First-principles data

Calculations on Sn2S3Se (space group No. 11) with PET-OMAD-S+D3(BJ) (machine-learned potential) yield a cell volume per atom of 21.7 Å³/atom. With LAK, we obtain for RuNi2Ge6 (space group No. 164) a ΔH_f of -0.02 eV per atom.